First-principles data

W2Al (I4/mmm, no. 139)
functional: r2SCAN
shear modulus μ: 100 GPa
tensile modulus: 263 GPa

lutetium niobate (LuNbO4) (P4/mmm, no. 123)
functional: r2SCAN
shear modulus μ: 63 GPa
tensile modulus: 173 GPa